Simulation summary

compound	space group	case	theory	remark	C_Q(⁴⁷Ti) [MHz]
anatase TiO2	I41/amd	Fe on Ti's site, charge -1, spin 5/2, about D2d symmetry, nucleus: Ti with 6 O at 1.90 to 2.00 Å, 3.03 Å from the atom with the most spin, mean of 4 alike	PBEsol on HSE06 geometries	not checked against measurements	-4.51